First-principles data

| formula | symmetry | system | method | remark | result |
|---|---|---|---|---|---|
| AgLi5As2 | P-4m2 | - | hybrid DFT (HSE06) | - | magnetization M 0.00 μ_B/atom |
| Pb2InSbO6 | R3 | - | DFT (r2SCAN) | - | electron density-of-states effective mass 0.60 m₀; electron effective mass in the lightest direction 0.46 m₀; m*e along the heaviest axis 0.68 m₀; splitting between the lowest and next conduction bands at the conduction band minimum 4.25 eV; hole density-of-states effective mass 6.27 m₀; hole effective mass in the lightest direction 1.40 m₀ |
| BaNa4P2 | R-3m | - | G0W0 from r2SCAN (with r2SCAN's spin-orbit coupling added) | - | calculated spin-orbit-corrected G0W0 minimum direct gap 1.97 eV; calculated difference between the direct and fundamental band gaps (G0W0+SOC) 0.00 eV |
| K3LuB2O6 | Pnnm | - | DFT (r2SCAN) | - | crystal density 3.97 g cm⁻³; signed distance to the hull of all other phases (positive above) -39 meV atom⁻¹; E_coh 5.72 eV atom⁻¹ |
| PrB3O6 | C2/c | - | DFT (r2SCAN) | 4f moments left out | magnetization M 0.00 μ_B/atom |
| Nb2K2Si3O12 | P213 | - | DFT-PBEsol | - | E_form -2.73 eV atom⁻¹ |
| HfAsI | P21/m | non-spin-polarized | r2SCAN+D4 | - | crystal density 6.89 g cm⁻³ |
| CoScBC | P4/nmm | - | DFT (r2SCAN) | - | E_form -0.49 eV atom⁻¹ |